Q: What does hybrid DFT (HSE06) give for tetragonal Ti4TaC4 (I4/m)?
A: The lowest zone-center optical phonon frequency (negative if imaginary) is 146.0 cm-1.

Q: What does hybrid DFT (HSE06) give for TaWAl2 (Pm)?
A: The lowest zone-center optical phonon frequency (negative if imaginary) is 134.6 cm-1.

Task: estimate the DFT (r2SCAN) result for trigonal NaSrInF6 (P312) (P = 10 GPa).
Answer: a-axis lattice constant 5.582 Å, lattice parameter c 4.561 Å, density 4.579 g/cm3, average nearest-neighbor distance 2.092 Å, minimum first-shell coordination distance d_min of Sr 2.331 Å and first-shell Sr bond distance (max.) 2.331 Å

Q: What does DFT (PBEsol) give for tetragonal AgAlCl4 (I-4) (remark: without LO-TO splitting)?
A: The maximum zone-center phonon frequency (no LO-TO splitting) is 474 cm-1.

Q: What does PBEsol+D3 give for α-quartz GeO2 (P3121) (+1.6% uniaxial strain along [1-100], other dimensions held)?
A: The calculated electronic band gap is 3.47 eV.
Measurements on unstrained GeO2 (hexagonal, quartz type, P3121) find a band gap of 6.6 eV.

Q: What does revTPSS give for MgZr2Sn (P4/mmm)?
A: The N(E) within ~0.2 eV of EF is 0.809 states/eV per atom and the ⟨vF⟩ is 4.010 10⁵ m/s.

Task: estimate the DFT (r2SCAN) result for Cd2Zr3O8 (C2/m) (-1.6% uniaxial strain along [001]).
Answer: lowest zone-center optical phonon frequency (negative if imaginary) 89.22 cm-1, ⟨ε∞⟩ 4.153 and polarization-averaged long-wavelength refractive index 2.038

Task: estimate the DFT (r2SCAN) result for rhombohedral In4Ga3P7 (R3m) (keeping the In4Ga3As7 lattice).
Answer: average nearest-neighbor distance 2.520 Å and mean distance between the phosphorus site and the 4 closest atoms 2.568 Å